First-principles data

1. magnesia (MgO), pair made of a substitutional Ti impurity at the Mg site and an interstitial H atom, most favourable atomic arrangement for each defect charge: DD-r2SCAN (remark: the supercell may bias an open shell's anisotropy; not checked against measurements) lowest eigenvalue of the elastic dipole tensor in charge state -1, with the Fermi level at the VBM (positive for lattice expansion) 13.9 eV, P2 (principal elastic dipole components ordered P1 ≤ P2 ≤ P3, positive = expansive), q = -1, EF = E_VBM 15.1 eV, maximum eigenvalue of the elastic dipole tensor Pij for q = -1 and EF = E_VBM (positive = expansive) 15.1 eV
2. SiHCl2 adsorbed on Si-terminated PtSi(011) (axes b < a < c) precovered with 3.8 CH3 per nm², 1.58 nm² cell: rev-vdW-DF2 net charge of the adsorbed species by Bader analysis -0.21 e, work function change upon adsorption, ΔΦ 0.20 eV, harmonic ν_max of the adsorbate 2162 cm⁻¹
3. HfO2 in Pca21, N on O's site next to N on O's site, in its lowest form at each charge: r2SCAN (remark: the spin is unsure; not checked against measurements) lowest eigenvalue of the elastic dipole tensor in charge state +2, with the Fermi level at the VBM (positive for lattice expansion) 4.5 eV, P2 (principal elastic dipole components ordered P1 ≤ P2 ≤ P3, positive = expansive), q = +2, EF = E_VBM 8.9 eV, maximum eigenvalue of the elastic dipole tensor Pij for q = +2 and EF = E_VBM (positive = expansive) 16.9 eV
4. the gas-phase protolysis Ta(CH3O)3(NH2)2 + NH3 → Ta(CH3O)2(NH2)3 + CH3OH: ωB97M-V//ωB97X-D3(BJ) κ_Eck at 100 °C for the highest-lying TS 1, κ_Eck at 200 °C for the highest-lying TS 1, κ_Eck at 300 °C for the highest-lying TS 1, κ_Eck at 400 °C for the highest-lying TS 1